{"compound": "LaLuAl2O6", "space_group": "R32", "method": "r²SCAN", "computed band gap [eV]": 5.40}
{"compound": "delta-WN", "system": "(0001) plane strained biaxially by -0.8%", "method": "GGA-PBEsol", "computed band gap [eV]": 0.00}
{"compound": "ZnAl2SnN4 (zinc aluminum tin nitride)", "space_group": "Pm", "method": "HSE06@PBE", "computed band gap [eV]": 2.19}
{"compound": "Ga6P2As3Sb", "space_group": "Cm", "system": "shear strain of +6.75% between the [100] and [010] directions", "method": "PBE0@PBE", "remark": "doubtful: a single step from semilocal orbitals may not be sound here", "computed band gap [eV]": 1.08}
{"compound": "Ga3AlAs4", "space_group": "Pmm2", "system": "+2% biaxial strain in the (100) plane, other dimensions held", "method": "HSE06@PBE", "computed band gap [eV]": 1.16, "experimental value": "Ga0.75Al0.25As (alloy, F-43m): band gap 1.81 eV (film, 300 K, direct, reflectivity)"}
{"compound": "HfTiO4", "space_group": "C2/m", "method": "HSE06", "computed band gap [eV]": 4.30, "experimental value": "HfTiO4 (orthorhombic, Pbcn): optical gap 3.42 eV (film, annealed, indirect allowed transition, XPS Hf:Ti 0.38:0.62, optical absorption)"}
{"compound": "Mo3WSe8", "space_group": "Pmm2", "system": "+1.5% biaxial strain in the (010) plane", "method": "PBE+D3(BJ)", "computed band gap [eV]": 0.71}
{"compound": "Ba2AsNbO6", "space_group": "P4/mmm", "method": "GGA-PBEsol", "computed band gap [eV]": 0.00}